Simulation summary

r2SCAN+D4+SOC run on Ag2Sb2SeS5 (space group Cm, no. 8) (remark: doubtful: it includes the strain energy of another functional's geometry) finished: formation energy referenced to the Cmcm phases of AgSbSe3 and AgSbS3 = 3.002 meV/atom